DFT results

At the DD-PBE0 on HSE06 geometries level, Mg incorporated on the Hf sublattice paired with a Cu interstitial (Mg_Hf–Cu_i) in monoclinic hafnium oxide (charge 0, spin 1/2, about C1 symmetry, nucleus: Cu with 4 O at 1.90 to 1.95 Å, 1 Mg at 2.46 Å and 1 Hf at 2.65 Å, part of the defect and with the most spin) shows an atomic spin population (Voronoi partitioning) of 0.649 electrons.
According to HSE06, B incorporated on the Si sublattice paired with Be incorporated on the Si sublattice (B_Si–Be_Si) in 4H-silicon carbide in P63mc, no. 186 (4H polytype, charge 0, spin 1/2, on the hexagonal site of Si and the hexagonal site of Si, about C1 symmetry, nucleus: Si with 4 C at 1.87 to 1.90 Å, 1.87 Å from the atom with the most spin) (remark: the cell is far too small for this state) has an atomic spin population (Voronoi partitioning) of 0.001 electrons, a spin-up minus spin-down s occupation in the atom's PAW sphere of -0.001 electrons, a Np↑ − Np↓ in the atom's PAW sphere of -0.001 electrons and an atomic d spin population ρd (PAW sphere) of 0.004 electrons.